Calculated properties

monoclinic CuO / r²SCAN+U / formation enthalpy -0.80 eV/atom; vs lab value: formation enthalpy -157 kJ/mol (298 K)
LiCa3YMg3SeS7 (Pm) / r²SCAN / formation enthalpy -2.01 eV/atom
CaHfSc2Te6 (P-31m) / r²SCAN+rVV10 / formation enthalpy -1.36 eV/atom
Al9Cu3Ga2O18 (P-1) / r²SCAN / formation enthalpy -2.70 eV/atom
Au20Co18Ge3 (I4/mmm) / r²SCAN / formation enthalpy 0.02 eV/atom
NaBa2CoN3 (P21/m) / r²SCAN / formation enthalpy -0.43 eV/atom
AgCu2PtO4 (Pnnm) / r²SCAN / formation enthalpy -0.58 eV/atom
C12WZr11 (C2/m) / r²SCAN / formation enthalpy -0.92 eV/atom
Pd4S (P-421c) / r²SCAN / formation enthalpy -0.22 eV/atom; vs lab value: formation enthalpy -67 kJ/mol (298 K)
delafossite AgAlO2 (R-3m) / r²SCAN / formation enthalpy -2.19 eV/atom
Ac3B3N (P-1) / r²SCAN / formation enthalpy -0.57 eV/atom
Hf4Sr3Zn10 (P-6m2) / r²SCAN+rVV10 / formation enthalpy -0.26 eV/atom
Ag2AsCuO4 (P1) / r²SCAN / formation enthalpy -0.77 eV/atom
Ce8O20Pt2Zr (P1) / r²SCAN+U / formation enthalpy -3.32 eV/atom
Al2GdO6Y (Pmn21) / r²SCAN / formation enthalpy -3.61 eV/atom
C2PbTi3 (P63/mmc) / r²SCAN / formation enthalpy -0.81 eV/atom